Simulation summary

formula; system; theory; remark; result
SiFI2(a) → SiI2(a) + F(a) on the Si-terminated (110) face of Mo5Si3; -; optB88-vdW//rev-vdW-DF2; not checked against measurements; ΔrE for separately adsorbed species -0.04 eV
the reaction SiHI* → SiI* + H* on Co/Si-terminated CoSi2(110); -; RPBE//rev-vdW-DF2; not checked against measurements; ΔrE for separately adsorbed species -0.64 eV
BH3* → BH2* + H* on Ir(111) with 1.9 hfac ligands per nm² preadsorbed; 1.61 nm² cell, hfac: hexafluoroacetylacetonate; RPBE//rev-vdW-DF2; not checked against measurements; ΔrE for separately adsorbed species 0.07 eV
otherwise H-saturated 3C-SiC(001)-2×1 slab; "reaction CH3* + H* → CH2* + H2(g) (elimination from an adsorbed fragment; the group's H leaves with the other site's H) at the two atoms of one dimer (Si-CH3 and Si-H), A = 1.52 nm² per surface cell"; r2SCAN+rVV10; "not checked against measurements; a structure isn't fully relaxed; its electronic state is in doubt"; "reaction energy to the separated products 3.31 eV; desorption energy of the gaseous product 0.01 eV"